Q: What does r2SCAN+rVV10 give for SnIn$_4$Li$_4$ (I4/mmm, No. 139)?
A: The net spin moment is 0.0 Bohr magnetons per atom.

Q: What does DFT (r2SCAN) give for MnRbTe$_2$ (I$\bar{4}$m2, No. 119)?
A: The net spin moment is 1.0 Bohr magnetons per atom.

Task: estimate the r2SCAN+rVV10 result for Ti3Sn7O20 (Cmmm).
Answer: net spin moment 0.0 Bohr magnetons per atom

Q: What does r2SCAN+rVV10 give for SnSc$_2$Te$_4$ (C2/m, No. 12)?
A: The net spin moment is 0.0 Bohr magnetons per atom.